Simulation summary

Compound, Space group, Case, Method, Long-wavelength refractive index (IPA), Static birefringence Δn (IPA)
Ba2MgMoN4, P3_121, "gap: HSE06, wavelength: 589, thickness: 500", "PBEsol with independent particles and HSE06's gap, at long wavelengths", 2.41, 0.039
CaTa2O6, P-31m, "gap: HSE06, wavelength: 589, thickness: 500", "r2SCAN with independent particles and HSE06's gap, at long wavelengths", 1.98, 0.135